Simulation summary

silicon carbodiimide nitride (Si2CN4) (space group Aea2), Zn(Si); HSE (remark: this charge state isn't settled); shortest Zn–N bond length, q = 0: 1.92 Å; distance of the Zn atom from the lattice site, charge 0: 0.21 Å; shortest Zn–N bond length, q = -1: 1.94 Å; distance of the Zn atom from the lattice site, charge -1: 0.11 Å; shortest Zn–N bond length, q = -2: 1.94 Å; distance of the Zn atom from the lattice site, charge -2: 0.21 Å